| compound | case | functional | remark | harmonic wavenumber (64-site cell, one k-point) [cm-1] |
|---|---|---|---|---|
| germanium | pair made of substitutional Al and F at an interstitial site, at the measured lattice, charge 0, C1 but nearly Cs symmetry, local vibrational mode: the 3rd highest of 4, an asymmetric Ge-Al-Ge stretch | HSE06 | the cell may be too small | 401 |